Calculated properties

At the DD-RSH-CAM level, Ru$_\text{i}$ in cubic BAs (space group F$\bar{4}$3m) (remark: a lower state may be missing; a charge may not be stable; this method missed its lab check) shows a lowest stable charge of -1 e.

At the r2SCAN level, the asymmetric 35° boundary between (7 $\bar{9}$ 2 13)- and ($\bar{5}$ $\bar{1}$ 6 17)-terminated grains of hcp Ru shows an excess volume per area of 0.29 Å and a shortest Ru-Ru distance of 2.30 Å.

At the rev-vdW-DF2//r2SCAN+rVV10 level, adsorption system of HfCl$_4$ on hydroxylated ZrO$_2$($\bar{1}$11) (monoclinic phase), 4.5 bridging OH nm^-2 (coverage 0.75 per nm², intact) (remark: not checked against measurements; a bond of the surface opens) shows an adsorption energy (negative if bound) of -2.94 eV.

At the r2SCAN level, an interstitial H$_2$ molecule in 1:2:1 amorphous In-Ga-Zn oxide (ratio In:Ga:Zn) (mean over sites beside voids, Fermi level at the conduction band minimum, against H2 gas) (remark: a learned potential made the glass; not checked against measurements) shows a formation energy (charge 0, where H2 stays whole) of 0.10 eV.

At the r2SCAN level, diffusion of interstitial Ga in hafnon (HfSiO$_4$) (path: the lowest for long-range travel along one line, charge +3) (remark: not checked against measurements) shows a migration barrier at a hydrostatic volume change of -1.5% of 0.344 eV, a migration barrier at a hydrostatic volume change of +1.5% of 0.273 eV, a migration barrier at -2% biaxial strain in the (001) plane of 0.430 eV, a migration barrier at +2% biaxial strain in the (001) plane of 0.195 eV, a migration barrier at -1% strain under uniaxial stress along [100] in the most favourable orientation of 0.393 eV and a migration barrier at +1% strain under uniaxial stress along [100] in the most favourable orientation of 0.338 eV.

According to PBEsol, interstitial hydrogen at the coincidence-lattice interface between Si-terminated CoSi$_2$(111) and Si-terminated 3C-SiC(111) (one solute atom per 1.10 nm², matched at 9:13 surface cells, rotated by 13.9°, SiC strained by 1.5% and 1.5%) (remark: the same calculation in r2SCAN missed its lab check; an idealized interface, with no sites tried inside the SiC) has a Rice-Wang change in the work of separation per solute atom (negative if embrittling) (solute on the CoSi2 fracture surface) of -0.50 eV.

At the r2SCAN-D4/SMD//B3LYP-D4 level, the aqueous cleavage of the Si-Ge bond of Si(OH)3-GeH3 (a cluster model of SiGe) by HF (3 further explicit waters, etchant at 1 mol/L, associative path) (remark: this method missed its lab check; in ωB97M-V/SMD it lies below a neighboring minimum, so is no barrier from that side) shows a Gibbs energy of the third transition state relative to the separated reactants (H transfer, 25 °C) of 15.7 kJ/mol.

At the transition-state theory on CCSD(T)//PBE0-D3(BJ) level, the gas-phase reaction TaI5 + H2 → TaHI4 + HI (remark: not checked against measurements; the saddle lies below the separated products) shows a log10 of the rate per molecule in s⁻¹ under 100 Pa of the co-reactant (200 °C) of -6.6, a log10 of the rate per molecule in s⁻¹ under 100 Pa of the co-reactant (300 °C) of -4.8 and a log10 of the rate per molecule in s⁻¹ under 100 Pa of the co-reactant (400 °C) of -3.6.

At the transition-state theory on rev-vdW-DF2//r2SCAN+rVV10 level, the reaction O-SiH(NMe2)2* → O-SiH(NMeCH2)* + HNMe2 (hydrogen transfer between ligands; following O-H* + SiH(NMe2)3 → O-SiH(NMe2)2* + HNMe2; the grafted Si is bonded to one O of the surface) on amorphous SiO$_2$ with 4.1×10¹⁴ OH/cm² (1.45 nm² cell) (remark: not checked against measurements; one patch of a glass that a learned potential made; the products lie above the transition state) shows a log10 of the rate constant of crossing the barrier in s⁻¹ (100 °C) of -18.0, a log10 of the rate constant of crossing the barrier in s⁻¹ (200 °C) of -11.3, a log10 of the rate constant of crossing the barrier in s⁻¹ (300 °C) of -7.0 and a log10 of the rate constant of crossing the barrier in s⁻¹ (400 °C) of -4.0.

At the PBEsol on r2SCAN geometries level, the mean line of the regular Hf atoms 3 to 5.5 Å from the metal in the orthorhombic Hf0.5Zr0.5O2 in a stack of orthorhombic Hf$_{0.5}$Zr$_{0.5}$O$_2$ capacitor with W(001) electrodes (remark: one small model of the interface; the frozen core made Hf's shifts 21% too large in test molecules) shows a standard deviation over atoms of the initial-state Hf 4f shift of 0.29 eV.

At the r2SCAN+rVV10 level, wurtzite-type AlN with indium substituted on 12.5% and lanthanum on 12.5% of the cation sites (stress-free, one quasi-random Al36In6La6N48 cell) shows a longitudinal sound speed along c at open circuit of 8.28 km/s.

At the LC-ωPBE-D3(BJ)/SMD//B3LYP-D4 with no outer waters level, the aqueous conversion of [MoO2(C6H5O2)2] (distorted octahedral, singlet, ligand bound by 2 phenolic O and 2 phenolic OH, protonated at coordinated phenolic O ×2) to [MoO2(C6H5O2)(C6H6O2)(OH)] (octahedral, singlet, ligand bound by 1 phenolic O and 2 phenolic OH, protonated at coordinated phenolic O ×2 and phenolic O) (balanced by liquid water; ligand, in any protonation state: catecholate) (remark: not checked against measurements) shows a standard Gibbs energy change at 25 °C of 17.0 kJ/mol.

At the PBEsol ΔSCF on r2SCAN+rVV10 geometries level, an N atom (in C8H24N4Ta; bonded to 2 C and Ta, and to Mo of the surface; N-C 1.45 to 1.47 Å, N-Ta 2.35 Å, N-surface Mo 2.19 Å) of reacted Ta(NMe2)5 (split into C8H24N4Ta (on Mo) and C2H6N (on Mo)) on clean Mo(110) (coverage 0.89 per nm²) (remark: not checked against measurements; other products may be lower) shows a core-level N 1s binding-energy shift (relative to N bonded to 2 C and Ta in gaseous Ta(NMe2)5, the mean over its unlike such atoms, after adding the adsorbate-free surface's work function) of 0.50 eV.

According to r2SCAN-D4/SMD//B3LYP-D4 with no outer waters, the aqueous conversion of [In(NH3)5(H2O)]³⁺ (octahedral, singlet) to [In(NH3)5]³⁺ (trigonal bipyramidal, singlet) (balanced by liquid water) (remark: not checked against measurements) has a standard Gibbs energy change at 25 °C of 18.8 kJ/mol.

According to r2SCAN+rVV10, Si(nPr)(OMe)3 adsorbed on bare W(110) (coverage 0.67 per nm², intact) (remark: this method missed its lab check; partly dissociated, with a bond stretched by over 18%; at best metastable, as a reacted form is lower in r2SCAN+rVV10) has an adsorption energy (negative if bound) of -2.39 eV.

According to ωB97M(2)//PBE0-D3(BJ), the gas-phase reaction MoCp2H2 + NH3 → MoCp2H(NH2) + H2 (remark: not checked against measurements) has a reaction enthalpy at 298 K of 77.0 kJ/mol.